Simulation summary

formula  symmetry  case  functional  remark  result
C4Hf3Sn  Pm  -  DFT-PBEsol  -  formation energy per atom 0.2 eV atom⁻¹
Si4Ti3V2  P21/c  -  v2-sregTM  -  computed energy gap 0.0 eV
Cs3TcO4  I-42m  -  hybrid DFT (HSE06)  -  atomic volume 25 Å³/atom
Cr2Mo3  P4/mmm  -  DFT (r2SCAN)  -  formation energy per atom 0.2 eV atom⁻¹
ordered CdHf0.5Zr0.5N2  P2/m  -  PET-MAD-S 1.6 (machine-learned potential)  -  formation energy per atom -1.0 eV atom⁻¹
Ca2LaInS4  P2/m  -1.2% biaxial strain in the (001) plane  hybrid DFT (HSE06)  -  computed E_g (direct) 1.073 eV
Mo2Mn  I4/mmm  -  LDA (VWN)  not the ground state  DOS within ~0.2 eV of E_F 1.273 states/eV per atom; average Fermi velocity 3.287 10⁵ m/s; spin polarisation of the electronic states near the Fermi level 43.75 %; maximum local spin moment 1.487 μ_B
O3W  P-421m  uniaxial strain ε = -0.8% along [001]  DFT (r2SCAN)  -  average lateral strain 0.283 %